{"formula": "NbC", "sg": "Fm-3m", "case": "B trapped at a vacancy of C, B next to 6 Nb", "xc": "PBEsol on rescaled r²SCAN geometries", "remark": "not checked against measurements", "vacancy trapping energy of interstitial boron neglecting zero-point energy (positive when trapping is favorable) [eV]": 3.08, "vacancy trap binding energy for the boron interstitial (attraction positive, r2SCAN ZPVE included) [eV]": 3.09}
{"formula": "Nb", "sg": "Im-3m", "case": "B trapped at a vacancy, B next to 11 Nb", "xc": "PBEsol on rescaled r²SCAN geometries", "remark": "not checked against measurements", "vacancy trapping energy of interstitial boron neglecting zero-point energy (positive when trapping is favorable) [eV]": 1.66, "vacancy trap binding energy for the boron interstitial (attraction positive, r2SCAN ZPVE included) [eV]": 1.74}